First-principles data

formula	case	method	average distance between the defect P atom and 4 neighboring N atoms [Å]	average distance between the defect B atom and 3 neighboring N atoms [Å]
β-Si₃N₄	complex of a B dopant on a Si site and a P dopant on a Si site, C1 geometry, q = 0	HSE06 at r2SCAN's lattice	1.665	1.589